Calculated properties

Crystal	Symmetry	Theory	Result
Fe$_{6}$CoAl	P4/mmm, #123	DFT (r2SCAN)	11 component of the elastic stiffness tensor in Voigt notation 330 GPa; 12 component of the elastic stiffness tensor in Voigt notation 50.4 GPa; 13 component of the elastic stiffness tensor in Voigt notation 142 GPa; 33 component of the elastic stiffness tensor in Voigt notation 238 GPa; 44 component of the elastic stiffness tensor in Voigt notation 131 GPa; 66 component of the elastic stiffness tensor in Voigt notation 51.9 GPa
Ca$_{2}$GeP$_{2}$	P2$_{1}$/c, #14	DFT (r2SCAN)	11 component of the elastic stiffness tensor in Voigt notation 104 GPa; 12 component of the elastic stiffness tensor in Voigt notation 28.2 GPa; 13 component of the elastic stiffness tensor in Voigt notation 19.5 GPa; 22 component of the elastic stiffness tensor in Voigt notation 87.9 GPa; 23 component of the elastic stiffness tensor in Voigt notation 31.0 GPa; 33 component of the elastic stiffness tensor in Voigt notation 115 GPa
Nb$_{5}$Ga$_{2}$Sb	I4/mcm, #140	DFT (r2SCAN)	11 component of the elastic stiffness tensor in Voigt notation 343 GPa; 12 component of the elastic stiffness tensor in Voigt notation 94.9 GPa; 13 component of the elastic stiffness tensor in Voigt notation 109 GPa; 33 component of the elastic stiffness tensor in Voigt notation 296 GPa; 44 component of the elastic stiffness tensor in Voigt notation 99.4 GPa; 66 component of the elastic stiffness tensor in Voigt notation 98.5 GPa
MnAu2Zn8	Immm	DFT (r2SCAN)	11 component of the elastic stiffness tensor in Voigt notation 177 GPa; 12 component of the elastic stiffness tensor in Voigt notation 74.8 GPa; 13 component of the elastic stiffness tensor in Voigt notation 102 GPa; 22 component of the elastic stiffness tensor in Voigt notation 108 GPa; 23 component of the elastic stiffness tensor in Voigt notation 88.3 GPa; 33 component of the elastic stiffness tensor in Voigt notation 115 GPa